FeCo₈ in P3̄1m, trigonal
functional: DFT-r2SCAN
formation energy per atom: 0.00 eV/atom

TiNi₃Al₂ in P3̄m1, trigonal
functional: DFT-r2SCAN
formation energy per atom: -0.64 eV/atom

Bi₂O₃ in I2₁3, cubic, treated as non-magnetic
functional: DFT-HSE06
formation energy per atom: -1.02 eV/atom
experiment: Bi2O3 (P21/c): formation enthalpy = -137.1 kcal/mol, or -1.189 eV/atom (291 K)

BaIrGe₃ in I4mm, tetragonal
functional: DFT-r2SCAN
formation energy per atom: -0.56 eV/atom